Computed values

CaO12Pb2SnTlV3 [P-1, #2] / HSE06 / net spin moment 0.00 Bohr magnetons per atom
Nb5S8 [P312] / r²SCAN+rVV10 (remark: the magnetic order is undecided) / net spin moment 0.03 Bohr magnetons per atom
As2CsLaPd5Rb [Cmcm, #63] / r2SCAN / D_calc 7.13 g cm⁻³ / signed distance to the hull of all other phases (positive above) 3 meV/atom / cohesive energy 3.85 eV per atom / electronic density of states at the Fermi level N(E_F) 0.24 per eV per atom
Na2Y2Cd3 [I4/mmm] / r²SCAN+rVV10 / B_0 19 GPa